HSE12s gives the (010) surface plane of Zr2N2O [C2/m, #12] (film 8.5 angstroms in thickness) a CBM depth below vacuum of 2.63 eV.

r²SCAN predicts that a slab cut parallel to the (10-10) plane of barium oxide (BaO) (ca. 8 Å thick, outermost barium exchanged for lead) has a CBM depth below vacuum of 2.85 eV.

r2SCAN+D4 gives the (110) surface plane of lithium hexafluorophosphate (LiPF6) [Fm-3m, #225] (film 12.9 angstroms in thickness) a CBM depth below vacuum of 1.47 eV.

HISS gives the (100) surface plane of WTi2CaO8 [C2/m, #12] (film 10.5 angstroms in thickness) a CBM depth below vacuum of 4.58 eV.

PBEsol gives the (001) surface plane of sellaite (magnesium fluoride) (film 13.8 angstroms in thickness) a CBM depth below vacuum of 1.70 eV.

mBEEF gives the (010) surface of Rb4Au2O [C2/m] (10.8 Å film) a CBM depth below vacuum of 1.88 eV.

PBEsol predicts that the (010) surface plane of Ga2In3AsSb4 [Cm, #8] (film 6.7 angstroms in thickness) has a CBM depth below vacuum of 4.56 eV.

PBEsol predicts that a 2D form of PbGe2Br6 has a CBM depth below vacuum of 4.26 eV.

vdW-DF3-opt2 gives a 2D form of MoWS2Se2 [C2/m, #12] (3 layers thick) (remark: doubtful) a CBM depth below vacuum of 3.90 eV.

PBEsol gives the (010) surface plane of ScLa3O6 [Amm2, #38] (film 14.0 angstroms in thickness) a CBM depth below vacuum of 1.78 eV.

HSE06 gives the (110) surface plane of half-Heusler RhHfAs (film 12.7 angstroms in thickness) a CBM depth below vacuum of 3.63 eV.

TM predicts that a 2D form of Sn2TeS6 [P-31m, #162] (2 layers thick) has a CBM depth below vacuum of 4.85 eV.

HSEsol predicts that a (110) film of Pb3S2I2 (about 12 Å thick (on the ordered crystal's own axes), with Sn for the outermost Pb) has a CBM depth below vacuum of 3.64 eV.

optPBE-vdW gives the (001) surface plane of TlSrO2Br [P21/m, #11] (film 16.4 angstroms in thickness) a CBM depth below vacuum of 3.64 eV.

HSE12+SOC gives the (010) surface plane of ZnCd2S2Te [Imm2, #44] (film 8.4 angstroms in thickness) a CBM depth below vacuum of 3.71 eV.

PBEsol predicts that the (100) surface plane of TaMg2N3 [Cmc21, #36] (film 15.2 angstroms in thickness) has a CBM depth below vacuum of 2.02 eV.

LDA predicts that the (11-20) surface plane of AlInAs2 [P3m1, #156] (film 16.6 angstroms in thickness) has a CBM depth below vacuum of 4.18 eV.

r²SCAN gives the (100) surface of Bi2Se3 [P21/m] (14.4 Å film) a CBM depth below vacuum of 4.47 eV.

LDA gives a 2D form of zirconium diiodide (ZrI2) a CBM depth below vacuum of 3.66 eV.

vdW-DF-cx predicts that the (001) surface of SrHN [Pnma] (11.1 Å film) has a CBM depth below vacuum of 1.73 eV.

HSEsol predicts that the (11-20) surface plane of Mg4SeTe3 [R3m, #160] (film 4.5 angstroms in thickness) has a CBM depth below vacuum of 2.91 eV.

HISS gives a 2D form of ScClI2 [C2/m, #12] (1 layer thick) a CBM depth below vacuum of 3.53 eV.

PBEsol predicts that the (010) surface of Ag2HgGeSSe3 [Cm] (12.4 Å film) has a CBM depth below vacuum of 5.07 eV.

mBEEF gives the (010) surface plane of CdK2SbH [P21/m, #11] (film 7.2 angstroms in thickness) a CBM depth below vacuum of 2.04 eV.

HSE06 predicts that the (001) surface plane of Ba2Se3 [P-1, #2] (film 19.5 angstroms in thickness) has a CBM depth below vacuum of 2.21 eV.

PBEsol predicts that the (001) surface of LiScF4 [I41/a] (10.0 Å film) has a CBM depth below vacuum of 3.07 eV.

r2SCAN+rVV10 gives the (101) surface of NaTlO2 [I41/amd] (4.3 Å film) a CBM depth below vacuum of 3.17 eV.

PBEsol predicts that the (11-20) surface plane of AlInTe2 [R3m, #160] (film 6.1 angstroms in thickness) has a CBM depth below vacuum of 4.17 eV.

HSE06 gives the (11-20) surface plane of AcCsS2 [R-3m, #166] (film 11.1 angstroms in thickness) a CBM depth below vacuum of 1.44 eV.

HISS predicts that the (11-20) surface plane of AlCdSbS [R3m, #160] (film 6.4 angstroms in thickness) has a CBM depth below vacuum of 3.95 eV.

PBEsol+D3(BJ) gives a 2D form of tin diselenide (SnSe2) [R-3m, #166] (2 layers thick) a CBM depth below vacuum of 5.23 eV. As measured, SnSe2 (P-3m1) has an electron affinity of 5.18 eV (n-type).

LDA gives a slab cut parallel to the (11-20) plane of magnesium cyanamide (MgCN2) (ca. 8 Å thick, outermost magnesium exchanged for cadmium) a CBM depth below vacuum of 2.80 eV.